Computed values

Q: What does r²SCAN+rVV10 shifted to the HSE06 gap give for C10H10O4S2 [P-1]?
A: The optical absorption edge at 1 μm⁻¹ (direct transitions only) is 4.00 eV, the computed excess of the optical onset over the energy gap is 0.17 eV, the optical absorption edge at 10 μm⁻¹ (direct transitions only) is 4.07 eV, the direct optical absorption coefficient α at λ = 589 nm is 0.00 per μm and the ideal solar cell efficiency η (thickness L = 0.5 μm, direct absorption) is 0.0 %.

Q: What does r2SCAN give for Ca6Mg2P [Fm-3m]?
A: The mean Ca Bader volume is 20.5 Å3, the mean Mg Bader volume is 71.1 Å3 and the mean P Bader volume is 40.8 Å3.

Q: What does r2SCAN give for Zr3Pt4Si4 [Immm]?
A: The unscreened Drude ħω_p is 1.74 eV, the minimum Drude plasma frequency over polarization directions is 1.46 eV, the lowest plasmon frequency is 19.45 eV, the solar absorptance α_s (opaque) is 50 %, the visible light transmittance of a 10 nm film is 25 % and the spectral width of the hyperbolic regime is 0.00 eV.

Task: estimate the r2SCAN result for LaPtAl [Pbcm].
Answer: unscreened Drude ħω_p 2.90 eV, minimum Drude plasma frequency over polarization directions 1.95 eV, lowest plasmon frequency 13.32 eV, plasmonic quality factor −ε_1/ε_2 at 633 nm 0.09, solar absorptance α_s (opaque) 43 % and visible light transmittance of a 10 nm film 27 %

Task: estimate the r2SCAN result for RbK2H3 [Immm].
Answer: K quadrupolar coupling constant C_Q (absolute value) 0.563 MHz and highest NQR transition frequency for K 0.321 MHz

Task: estimate the r2SCAN result for YAuIn2 [I4/mmm].
Answer: density of states at the Fermi energy 0.33 per eV per atom

Task: estimate the r²SCAN+rVV10 result for RbCaInTe3 [Cmcm].
Answer: atomic volume 37 Å³/atom

Q: What does r²SCAN+rVV10 give for Tl2HfO3 [P21/m]?
A: The formation energy per atom is -2.2 eV/atom.